DFT-r2SCAN gives Cu$_{2}$IrO$_{5}$ (#15) a rigidity modulus of 59 GPa and a Young modulus of 157 GPa.
DFT-r2SCAN gives KCdB$_{3}$O$_{6}$ (#15) a rigidity modulus of 12 GPa and a Young modulus of 34 GPa.
DFT-r2SCAN gives Ta$_{3}$B$_{2}$ (#127) a rigidity modulus of 199 GPa and a Young modulus of 481 GPa.
r2SCAN+D4 predicts that B$_{15}$AsSe$_{16}$ (#8) has a rigidity modulus of 31 GPa and a Young modulus of 74 GPa.
DFT-r2SCAN predicts that rocksalt PbSe has a rigidity modulus of 30 GPa and a Young modulus of 74 GPa. As measured, it has a shear modulus of 25.4 GPa and a Young's modulus of 64.3 GPa (polycrystal, PECS sintered, resonant ultrasound spectroscopy).
DFT-r2SCAN predicts that ordered Mg$_{0.75}$Zn$_{0.25}$O (#221) has a rigidity modulus of 119 GPa and a Young modulus of 290 GPa.
r2SCAN+U gives CoHF$_{3}$ (#62) a rigidity modulus of 7 GPa and a Young modulus of 19 GPa.
DFT-r2SCAN gives ErZrN$_{2}$ (#166) a rigidity modulus of 164 GPa and a Young modulus of 397 GPa.